DFT results

crystal; case; method; remark; average length of the stretching bonds [Å]
hydroxylated (101) face of α-cristobalite SiO₂ with 4.9 OH nm⁻² present as single silanols; band of the O-H stretch of hydrogen-bonded OH2 bonded to Mg (one mode per cell) at the reacting site before the step Mg-O-H* + HfCl4 → Mg-O-HfCl3* + HCl (earlier: MgCp2 binds at O-H and loses Cp as CpH, then H2O replaces the grafted group's Cp with OH, releasing CpH), simulation cell of 1.6 nm²; rev-vdW-DF2; other bonds also changed, which the equation doesn't show; 1.004